| formula | system | functional | remark | smallest bonded Ga–O distance [angstrom] | longest Ga–O bond length [angstrom] | surface–adsorbate Ga–N bond length [angstrom] |
|---|---|---|---|---|---|---|
| OH-terminated amorphous InGaZnO$_{4}$ (6.9 OH nm⁻²) | surface Ga atom (bonded to 3 O, and to N of the adsorbate; 1.4 Å below the adsorbate-free surface's top heavy atom) beside the adsorbed product of the step O-H* + O-Zr(C5H5)(NMe2)2* → (O)2Zr(C5H5)(NMe2)* + HNMe2 (earlier: ZrCp(NMe2)3 binds at O-H and loses NMe2 as HNMe2), adsorbate coverage of 0.86 per nm² | r²SCAN+rVV10 | one small patch, and a learned potential made the glass; the surface is metastable, as it has a lower form; the product may have lower forms | 1.79 | 1.97 | 1.92 |